CaGeZn (space group P6₃/mmc), aluminum atom occupying a zinc lattice site, 1 in 8; DFT (r2SCAN); density of electronic states g(E) within roughly 0.4 eV on either side of the Fermi level: 0.289 states/eV per atom